Calculated properties

- single Pd adatom on 1 ML pseudomorphic Pd/Ru(0001): transition-state theory on PBEsol with r2SCAN+rVV10's prefactor (remark: not checked against measurements; the added element's arrangement is assumed; only a scale, as the barrier is under 3 kT) rate per path of hopping in the easiest direction (100 °C) 8.9e+10 s⁻¹, rate per path of hopping in the easiest direction (250 °C) 2e+11 s⁻¹, rate per path of hopping in the easiest direction (400 °C) 3.2e+11 s⁻¹
- single adatom of Co on Cu(100) with one quarter of its top-layer sites taken by Ni: transition-state theory on RPBE with r2SCAN+rVV10's prefactor (remark: not checked against measurements; the added element's arrangement is assumed) rate per path of hopping in the easiest direction (25 °C) 0.12 s⁻¹, rate per path of hopping in the easiest direction (100 °C) 63 s⁻¹, rate per path of hopping in the easiest direction (250 °C) 79000 s⁻¹, rate per path of hopping in the easiest direction (400 °C) 4.1e+06 s⁻¹
- Au monomer on W(110): transition-state theory on RPBE with r2SCAN+rVV10's prefactor (remark: the same calculation in r2SCAN+rVV10 missed its lab check on barriers) rate per path of hopping in the easiest direction (25 °C) 6e+08 s⁻¹, rate per path of hopping in the easiest direction (100 °C) 2.6e+09 s⁻¹, rate per path of hopping in the easiest direction (250 °C) 1.4e+10 s⁻¹, rate per path of hopping in the easiest direction (400 °C) 3.5e+10 s⁻¹